| formula | symmetry | case | method | remark | result |
|---|---|---|---|---|---|
| orthorhombic Ti3Ga | #59 | (100)-oriented surface, 9.2-Å-thick slab | HISS | - | DOS near EF (about ±0.2 eV) 0.533 states/eV per atom |
| Hf2SeTe3 | Pm | sheet, 1 layer | HSE06+D3(BJ) | doubtful | calculated energy band gap 0.37 eV |
| rhombohedral SrIrZnSn | #160 | Sb substituting for Sn, 1-in-8 replacement | HSE03 | - | DOS near EF (about ±0.4 eV) 0.330 states/eV per atom |
| hexagonal CaMgAl | #189 | (10-10)-oriented surface, 6.8-Å-thick slab | r2SCAN | doubtful | DOS near EF (about ±0.2 eV) 0.785 states/eV per atom |
| In3NP2 | Imm2 | S substituting for P, 1 in 10 | r2SCAN | - | substitution energy E_sub -0.48 eV |
| cubic NaCrF6 | #225 | - | PBEsol | - | DOS near EF (about ±0.2 eV) 0.977 states/eV per atom; spin polarisation in the vicinity of the Fermi level 100 %; shear modulus (VRH average) 8.11 GPa; polycrystalline Young's modulus (Hill) 21.59 GPa; C11 51.87 GPa; C12 6.12 GPa |
| BeZn2Te3 | Imm2 | - | r2SCAN | - | calculated minimum direct band gap 2.415 eV |
| Sr3Mg2Cu2As4 | P-3m1 | Ca substituting for Mg, 1 in 8 | LDA | doubtful: it includes the strain energy of another functional's geometry | substitution energy E_sub -0.16 eV |
| hexagonal Sc8Te | #189 | - | r2SCAN+SOC | - | calculated energy band gap 0.00 eV |
| tetragonal FrLiHgSe2 | #119 | - | HSE06 | - | calculated energy band gap 1.67 eV |
| monoclinic Pb2HgO2Cl2 | #12 | - | r2SCAN | - | E_form -1.16 eV per atom |
| tetragonal CrPO5 | #85 | - | optPBE-vdW | - | electron effective mass m* 2.48 m0 |
| NbW3 | P42/mmc | neutral Nb vacancy, 32-atom cell, Nb-rich | PET-MAD-S 1.6 (machine-learned potential) | - | formation energy 3.43 eV |
| monoclinic TeSe2 | #5 | 2D form, layer count 2 | r2SCAN+D3(BJ)+SOC | - | electron affinity 3.89 eV |
| rhombohedral ordered In3Se0.25S0.75 | #166 | - | HSE06 | - | E_form -0.21 eV per atom |
| orthorhombic Zn2GaNO2 | #36 | (100)-oriented surface, 14.4-Å-thick slab | HISS | - | ionization energy 6.75 eV |
| Ti4InGeN2 | P-6m2 | (11-20) surface, 6.0 Å film | vdW-DF3-opt1 | doubtful: it includes the strain energy of another functional's geometry | surface energy per unit area 2.11 J/m² |
| trigonal ScGaAl4N6 | #156 | - | HSE06 | - | calculated widest gap in the density of states around EF 4.043 eV; calculated electronic gap between occupied and empty levels 4.043 eV |
| YCo2Ir3 | Cmmm | - | PBEsol | - | Ir–neighbour distance averaged over the 6 closest atoms 2.557 angstrom |
| monoclinic Ba2CaAg2S4 | #12 | - | MS1 | - | calculated widest gap in the density of states around EF 1.884 eV; calculated electronic gap between occupied and empty levels 1.884 eV |
| trigonal Ta2W | #164 | (10-11)-oriented surface, 9.2-Å-thick slab | PBEsol | - | surface energy per unit area 3.56 J/m² |
| tetragonal Co3Pt4Cu | #123 | (110)-oriented surface, 9.5-Å-thick slab | r2SCAN | - | work function Φ 5.07 eV |
| monoclinic ordered Sc0.1Ga0.1In0.6Al0.2N | #5 | - | r2SCAN+D3(BJ)+SOC | - | enthalpy of mixing ΔH_mix from the Imm2 end members ScIn3AlN5 and GaIn3AlN5 2.218 meV per atom |
| monoclinic ordered Mg0.625Zn0.375O | #10 | neutral Mg vacancy (site 2 of 3), supercell of 32 atoms | WC | doubtful: the moment doesn't fit the electron count, so bands are partly filled on this k-mesh | total spin moment ms of the cell 1.893 μB; largest on-site spin moment 0.209 μB |